First-principles data

| formula | case | functional | remark | barrier to ferroelectric switching [meV per 10-atom cell] |
|---|---|---|---|---|
| a CuInP2S6-type monolayer of CuInP2Se6 | at +4% biaxial strain, uniform polarization reversal at fixed lattice | LDA | not checked against measurements | 119.43 |